DFT results

Sn3Ge2Si (space group P3m1), (11-20) surface, 4.3 Å film, hydrogen-capped
functional: GGA-PBEsol
surface energy relative to the bulk and H2 molecules: 0.266 J/m²